First-principles data

Os5Ru4As6 [R3] | DFT (LDA) | density of states N(E) averaged over approximately E<sub>F</sub> ± 0.4 eV: 0.722 states/eV per atom
orthorhombic MgHf<sub>2</sub>O<sub>5</sub> [Cmcm] | DFT-PBEsol | conduction-band effective mass: 0.48 m_0
tetragonal CaBi<sub>2</sub>F<sub>8</sub>(101) slab [I4/mmm], thickness t = 10.0 Å | PBEsol+D3(BJ) | IP: 7.74 eV
cubic Mg<sub>2</sub>Sc<sub>6</sub>N(111) slab [Fm-3m], thickness t = 10.4 Å | DFT-PBEsol | surface energy σ: 1.26 J/m2
monoclinic WMoS<sub>3</sub>Se [P2/m], free-standing 2D crystal, number of layers: 2 | HSE06+D3 (remark: doubtful) | conduction-band effective mass: 0.45 m_0
Ti4SiCN [Cmc21] | HSEsol | theoretical bandgap: 0.00 eV
monoclinic TeSe<sub>2</sub> [C2/m], free-standing 2D crystal, 1 layer thick | GW (G0W0@r2SCAN) | theoretical bandgap: 2.63 eV
orthorhombic La<sub>4</sub>P<sub>4</sub>SeS<sub>3</sub> [Pmn2<sub>1</sub>] | PET-OMAD-S+D3(BJ) (machine-learned potential) | Voigt–Reuss–Hill shear modulus: 27.84 GPa | aggregate Young's modulus Y (VRH): 71.90 GPa | ω<sub>max</sub>(Γ) of the simulation cell: 409.7 1/cm | mixing enthalpy with respect to Pnma LaPS and Pnma LaPSe: 1.441 meV per atom | Hill-averaged Poisson ratio: 0.291 | longitudinal sound speed in the polycrystalline material: 4.206 km/s
monoclinic InGaAlP<sub>3</sub>(010) slab [Cc], thickness t = 11.9 Å | DFT (LDA) | IP: 5.49 eV
orthorhombic HfZrN<sub>2</sub> [Pmmn], neutral hafnium monovacancy (VHf), 32-atom host supercell, chemical potentials taken from the elemental phases | DFT-PBEsol | defect formation energy: 4.49 eV
Ti6Pb2O [P-3m1], Bi substituting for Pb, 1 in 6 | DFT-PBEsol | ΔE<sub>sub</sub>: -0.12 eV
Ru2CuO6 [P42/mnm], (100) surface, 9.0 Å film | DFT-HSE06 (remark: doubtful) | theoretical bandgap: 0.21 eV
monoclinic MgZnGa<sub>4</sub>O<sub>8</sub> [C2/m], neutral oxygen monovacancy (VO) (next to 3 Ga and 1 Zn), 28-atom simulation cell | vdW-DF3-opt2 | theoretical largest energy gap near the Fermi level: 1.156 eV | theoretical HOMO-LUMO gap: 1.156 eV; vs lab value: undoped Zn0.5Mg0.5Ga2O4 (alloy, spinel, Fd-3m): optical gap 4.75 eV (single crystal, optical absorption)
MgZrNi2Bi2 [I-42d], (110) surface, 4.4 Å film | DFT (LDA) | IP: 4.21 eV
rhombohedral Cd<sub>2</sub>HgO<sub>3</sub>(11-20) slab [R-3m], thickness t = 5.1 Å | DFT-r2SCAN | IP: 5.25 eV
Al3InO6 [C2/m] | DFT-r2SCAN | theoretical bandgap: 1.88 eV